## BaPb₅HfO₈ (Immm)
DFT-PBEsol results
remark: doubtful: the cell and its end members may not have kept one structure
ΔE_mix vs. Fm-3m Ba₆HfO₈ and Fm-3m Pb₆HfO₈: -8.778 meV/atom

## Ba₂Pb₄HfO₈ (I4/mmm)
DFT-r2SCAN results
remark: doubtful: the cell and its end members may not have kept one structure
ΔE_mix vs. Fm-3m Ba₆HfO₈ and Fm-3m Pb₆HfO₈: -12.72 meV/atom